hexagonal BN, silicon atom occupying a boron lattice site complexed with nitrogen on the boron site, expt. lattice, Q = +1; r²SCAN; Bader charge on a single B atom at 3.7 Å from the defect centre 2.22 e; Bader charge on a single B atom at 3.8 Å from the defect centre 2.22 e; Bader charge on a single B atom at 3.9 Å from the defect centre 2.21 e